When an H atom (neighbours Ga at 1.64 Å (which has 3 O), Zn at 1.78 Å (3 O); nearest O at 2.77 and 2.78 Å) at an O vacancy holding two H (charge 0; as two H on metals; the missing O was bonded to 2 Ga and 1 Zn; nearest metals Ga at 1.8 Å, Zn at 2.0 Å, Zn at 2.5 Å, Zn at 2.6 Å and Zn at 3.5 Å) in amorphous Ga-Zn oxide (Ga:Zn = 1:2) is calculated with DFT (r2SCAN) (remark: such values missed their lab check, which had only other elements; a learned potential made the glass; includes a lasting rearrangement of the glass), the ²H quadrupole coupling constant C_Q is 0.054 MHz and the quadrupole asymmetry parameter η is 0.63.
When an H atom (neighbours Ga at 1.67 Å (which has 4 O), Ga at 1.90 Å (4 O); nearest O at 2.42 and 2.44 Å) at an O vacancy holding one H (charge -1; as H on metal; the missing O was bonded to 3 Ga; nearest metals Ga at 1.8 Å, Ga at 2.0 Å, Ga at 2.3 Å, In at 2.8 Å and Ga at 2.9 Å) in amorphous multicomponent oxide with In, Ga and Zn cations in a mole ratio of 1:4:1 is calculated with HSE06 on r²SCAN geometries (remark: such values missed their lab check, which had only other elements; a learned potential made the glass; metals trap two of the electrons, and in HSE06 such forms are almost never as stable as charge +1; includes a lasting rearrangement of the glass), the ²H quadrupole coupling constant C_Q is 0.079 MHz and the quadrupole asymmetry parameter η is 0.12.
When an H atom (of a hydroxyl; nearest O at 1.003 and 1.61 Å; its O has In at 2.10 Å (which has 6 O), Zn at 2.15 Å (5 O), In at 2.38 Å (5 O)) at an O vacancy holding two H (charge +2; as one H on metal and a hydroxyl; the missing O was bonded to 2 In and 2 Zn; nearest metals In at 2.2 Å, In at 2.6 Å, Zn at 2.7 Å, Zn at 3.0 Å and In at 3.8 Å) in amorphous multicomponent oxide with In, Ga and Zn cations in a mole ratio of 2:1:2 is calculated with LAK on r²SCAN geometries (remark: such values missed their lab check, which had only other elements; a learned potential made the glass; the structure isn't a minimum in HSE06), the ²H quadrupole coupling constant C_Q is 0.180 MHz and the quadrupole asymmetry parameter η is 0.02.
We ran HSE06 on r²SCAN geometries on an H atom (of a hydroxyl; nearest O at 0.996 and 1.60 Å; its O has Zn at 2.12 Å (which has 5 O), In at 2.24 Å (6 O), In at 2.31 Å (6 O)) at interstitial H (charge -1; as a hydroxyl; nearest metals In at 2.3 Å, In at 2.5 Å, Zn at 2.5 Å, In at 2.6 Å and In at 2.8 Å) in amorphous In-Ga-Zn oxide (In:Ga:Zn = 4:2:3) (remark: such values missed their lab check, which had only other elements; a learned potential made the glass; metals trap two of the electrons, and in HSE06 such forms are almost never as stable as charge +1) and found that its ²H quadrupole coupling constant C_Q is 0.194 MHz and its quadrupole asymmetry parameter η is 0.08.
We ran DFT (r2SCAN) on an H atom (neighbours In at 1.82 Å (which has 4 O), In at 1.99 Å (4 O); nearest O at 2.48 and 2.71 Å) at an O vacancy holding one H (charge +1; as H on metal; the missing O was bonded to 3 In; nearest metals In at 2.1 Å, In at 2.1 Å, In at 2.1 Å, Ga at 3.5 Å and In at 3.8 Å) in amorphous multicomponent oxide with In, Ga and Zn cations in a mole ratio of 3:1:1 (remark: such values missed their lab check, which had only other elements; a learned potential made the glass) and found that its ²H quadrupole coupling constant C_Q is 0.065 MHz and its quadrupole asymmetry parameter η is 0.13.
We ran LAK on r²SCAN geometries on an H atom (of a hydroxyl; nearest O at 0.974 and 2.01 Å; its O has Zn at 2.07 Å (which has 4 O), In at 2.12 Å (5 O)) at interstitial H (charge +1; as a hydroxyl; nearest metals Zn at 2.4 Å, Zn at 2.5 Å, In at 2.6 Å, Ga at 2.6 Å and In at 2.7 Å) in amorphous multicomponent oxide with In, Ga and Zn cations in a mole ratio of 1:3:2 (remark: such values missed their lab check, which had only other elements; a learned potential made the glass) and found that its ²H quadrupole coupling constant C_Q is 0.265 MHz and its quadrupole asymmetry parameter η is 0.03.
We ran DFT (r2SCAN) on an H atom (of a hydroxyl; nearest O at 0.983 and 1.90 Å; its O has Ga at 1.85 Å (which has 4 O), In at 2.22 Å (5 O)) at interstitial H (charge -1; as a hydroxyl; nearest metals Ga at 2.3 Å, In at 2.6 Å, Zn at 3.0 Å, Ga at 3.1 Å and In at 3.1 Å) in amorphous InGaZnO4 of low density (4.75 g/cm³) (remark: such values missed their lab check, which had only other elements; a learned potential made the glass; metals trap two of the electrons, and in HSE06 such forms are almost never as stable as charge +1) and found that its ²H quadrupole coupling constant C_Q is 0.240 MHz and its quadrupole asymmetry parameter η is 0.10.
We ran HSE06 on r²SCAN geometries on an H atom (of a hydroxyl; nearest O at 1.011 and 1.57 Å; its O has Zn at 2.01 Å (which has 4 O), Zn at 2.12 Å (4 O), In at 2.14 Å (5 O)) at interstitial H (charge +1; as a hydroxyl; nearest metals Zn at 2.3 Å, Zn at 2.4 Å, Zn at 2.4 Å, In at 2.5 Å and Zn at 2.6 Å) in amorphous multicomponent oxide with In, Ga and Zn cations in a mole ratio of 1:1:4 (remark: such values missed their lab check, which had only other elements; a learned potential made the glass; includes a lasting rearrangement of the glass) and found that its ²H quadrupole coupling constant C_Q is 0.165 MHz and its quadrupole asymmetry parameter η is 0.07.